crystal  space group  case  functional  remark  result
SnF4(001)  -  reaction Sn(OCH3)4* → Sn vacancy + Sn(OCH3)4(g) at a top Sn atom (originally bonded to 6 F), 1.65 nm² cell  HSE06-D3(BJ)//r²SCAN+rVV10  not checked against measurements; a state may be metastable  E_des(etch product) 4.08 eV
NiCl2(ads) → NiCl(ads) + Cl(ads) on the Ni(111) surface  -  -  rev-vdW-DF2  this method missed its lab check  energy barrier for the surface reaction from the adsorbed initial state 0.32 eV; E_TS − E(gas-phase reactant) -2.86 eV
amorphous In-Ga-Zn oxide (In:Ga:Zn = 1:3:6)  -  O atom (bonded to 1 Ga and 3 Zn; 3.03 Å from the defect) at interstitial H (charge -1; as H on metal; nearest metals Zn at 1.6 Å, In at 2.2 Å, Zn at 2.6 Å, Ga at 2.7 Å and Ga at 3.1 Å)  LAK on r²SCAN geometries  such values missed their lab check; a learned potential made the glass; usually not the lowest form at this charge; includes a lasting rearrangement of the glass  nuclear quadrupole coupling constant C_Q of ¹⁷O 2.57 MHz
hexagonal boron nitride  -  B–B defect pair (B_{N}–B_{N}), at the measured lattice, charge -1, spin 1/2, about Cs symmetry, nucleus: B with 3 N at 1.45 to 1.47 Å, 3.1 Å from the atom with the most spin, mean of 2 alike  r²SCAN on HSE06 geometries  in a test radical the isotropic part was over 25% off the all-electron value  isotropic hyperfine parameter a for ¹¹B 1.20 MHz; ¹¹B anisotropic hyperfine constant b (A∥ = a + 2b) 0.83 MHz
bare AlN (10-10) substrate  -  surface N atom (bonded to 3 Al, and to Ga of the adsorbate; level with the adsorbate-free surface's top heavy atom) beside intact adsorbed GaEt3, coverage 1.08 per nm²  r²SCAN on r²SCAN+rVV10 geometries  at best metastable, as a reacted form is lower  Q_Bader of N (ground state) -2.21 e; Bader charge on N in the core-hole state, including the charge of the hole -1.68 e
iridium (Ir)  No. 225  cleavage fracture on a (111) plane decorated with Ti_Ir substitutional defects, 3.91 Ti per nm² or 1 per 4 primitive cells of the plane, neutral cell, cut between atomic planes 2.22 Å apart  r²SCAN+rVV10 on r²SCAN geometries  the same calculation in r2SCAN missed its lab check  change in relaxed work of separation per Ti atom (bulk-to-surface segregation energy, negative if embrittling) 0.37 eV; relative shift of the relaxed separation work from the pure-crystal value 3.9 %
bare NiO(100)  -  etch step SOCl2(g) → Cl (on 1 Ni) + SOCl (on 2 Ni and 1 O), with the surface's Ni-O parted (SOCl2 breaking its S-Cl bond), 1.38 nm² cell  r²SCAN+rVV10  no Hubbard U; the path starts from an adduct; the saddle covers only a later part of the step; the saddle may be that of another motion  zero-point vibrational energy correction to the reaction barrier from the path's starting geometry -0.02 eV
α-cristobalite SiO2(101) with 4.9 single silanols per nm²  -  band of the rock of CH3 bonded to Si (mixed with the antisymmetric Si-C stretch of CH3 bonded to Si; the 3rd highest in wavenumber of 3 such; 2 modes per cell) at the reacting site before the step O-SiMe3* + Sn(NMe2)4 → O-Sn(NMe2)3* + SiMe3(NMe2) (earlier: SiMe3(NMe2) binds at O-H and loses NMe2 as HNMe2), 1.6 nm² cell  r²SCAN+rVV10  not checked against measurements  infrared intensity I_⊥ (per cell, field perpendicular to the surface plane) 0.5 km/mol
aqueous oxidation of the Si-B bond of SiH2(OH)-BH3⁻ (a cluster model of boron-doped silicon) by peracetic acid with HF  -  3 further explicit waters, etchant at 1 mol/L, its parts already together, one-step oxidation  B3LYP-D4/C-PCM  this method missed its lab check; another of the molecules may react from a side branch more easily  free-energy increase ΔG at 25 °C between the two states identified by ωB97M-V as setting the barrier 71.2 kJ/mol
monoclinic HfO2  P21/c  Sc on Hf's site next to interstitial Li, charge +1, spin 1/2, about C1 symmetry, nucleus: O with 3 Hf at 2.04 to 2.16 Å, 2.73 Å from the atom with the most spin  PBEsol on HSE06 geometries  the sign means little, as η is near 1  ¹⁷O quadrupolar coupling constant C_Q 1.10 MHz
surface reaction MoO2Br2* + SiI3* ⟶ MoO2Br* + SiBrI3* on the Si-terminated Mo5Si3(110) slab  -  -  rev-vdW-DF2  this method puts whole depositions too far uphill  energy of reaction with all species adsorbed separately -0.34 eV
a-HfO2-coated a-InGaZnO4  -  In atom (bonded to 4 O at 2.03 to 2.12 Å; 4.8 Å from the defect's centre; 5.6 Å into the amorphous InGaZnO4 from the other interface) at an O vacancy with added 2 H (charge +4; 5.5 Å into the amorphous InGaZnO4 from the interface) in a stack  PBEsol ΔSCF on HSE06 geometries  atoms' shifts narrowly missed their lab check; one small model of the interface; includes a wider rearrangement of the stack; atoms move off their sites; the passivant doesn't stay bonded at the defect  In 3d binding energy shift relative to the average inside the defect-free amorphous InGaZnO4 0.87 eV; In 3d initial-state shift with respect to the average binding energy in the interior of the amorphous InGaZnO4 without the defect 0.97 eV; screening contribution to the In 3d binding-energy shift with respect to the average inside the a-InGaZnO4 without the defect -0.10 eV
hexagonal germanium oxide  -  N–N defect pair (N_{O}–N_{O}), charge +1, spin 1/2, about C1 symmetry, nucleus: O with 2 Ge at 1.72 to 1.75 Å, 3.66 Å from the atom with the most spin  DD-PBE0 on HSE06 geometries  -  ¹⁷O hyperfine coupling (A_xx + A_yy + A_zz)/3 -4.02 MHz; uniaxial hyperfine constant b of the oxygen-17 nucleus (A∥ = a + 2b) -1.54 MHz; ¹⁷O quadrupolar coupling constant C_Q -7.82 MHz; Voronoi spin population of the atom 0.008 electrons
(101) face of fluorinated anatase TiO2 (terminal F: 5.2 per nm², bridging F: 5.2 per nm²) after 2.6 O per nm² were each replaced by 2 F atoms  -  1.16 nm² cell  r²SCAN+rVV10  a rebuilt layer, which a real surface needn't reach  VBM of the upper half of the slab vs. vacuum -9.56 eV; E_CBM − E_vac for the slab's top half -6.73 eV
pristine (10-10) surface of wurtzite ZnO  -  ordered monolayer of the alcohol C8H18O (R-OH → RO* + H*, R = octyl, H* on a surface anion)  optB88-vdW on rev-vdW-DF2 geometries  not checked against measurements; a small difference, which magnifies errors; at one density or more, protons moved, so the layer isn't quite the equation's product  reaction energy per additional molecule as coverage goes from 2.98 to 3.98 nm⁻² (negative if favourable) -2.3 eV; reaction energy per additional molecule as coverage goes from 3.98 to 4.47 nm⁻² (negative if favourable) -2.2 eV
amorphous phase of In-Ga-Zn-O with 1:1:4 cation stoichiometry  -  Zn atom (neighbours O at 1.92, 2.02 and 2.14 Å; H at 1.60 Å; nearest metal Zn at 2.99 Å; 1.6 Å from the defect) at an O vacancy holding one H (charge 0; as H on metal; the missing O was bonded to 1 Ga and 2 Zn; nearest metals Zn at 1.7 Å, Ga at 1.8 Å, Zn at 2.1 Å, Zn at 3.1 Å and Zn at 3.2 Å)  HSE06 on r²SCAN geometries  a learned potential made the glass; it may ionize in a larger cell; this form is never the stable one in HSE06  N_s↑ − N_s↓ in the atom's PAW sphere 0.009 electrons; atomic p spin population (PAW sphere) 0.014 electrons; l = 2 spin population in the atom's PAW augmentation sphere 0.006 electrons